We ran HSE06 ΔSCF on r2SCAN geometries on a pair made of Nb at the Hf position and Sn at the Hf position in monoclinic hafnium oxide (P21/c) (charge +1, atom: Sn with 7 O at 2.02 to 2.52 Å, part of the defect) (remark: such values missed their lab check, which had only other elements) and found that its Sn 3d core-level shift with respect to Sn_Hf in the 0 charge state is 0.18 eV.
We ran r2SCAN ΔSCF on a pair made of antisite As on the Ga sublattice and Sn at the Ga position in zinc blende gallium arsenide (F-43m) (charge +1, atom: Sn with 4 As at 2.57 to 2.61 Å, part of the defect) (remark: such values missed their lab check, which had only other elements; one k-point can split like atoms by about 0.3 eV) and found that its Sn 3d core-level shift with respect to Sn_Ga in the +1 charge state is -0.21 eV, its initial-state contribution to the Sn 3d core-level shift relative to substitutional Sn on the Ga site in charge state +1 is -0.22 eV and its final-state component of the Sn 3d CLS (vs. Sn_Ga with q = +1) is 0.01 eV.